Calculated properties

IrRhP4 in Pc, no. 7 by HSE06 hybrid DFT => median energy of the optical transitions 4.896 eV, energy of mixing from RhP2 and IrP2 in the P21/c structure -0.795 meV/atom
Pb2SeTe in I41/amd by DFT (PBEsol) => median energy of the optical transitions 1.983 eV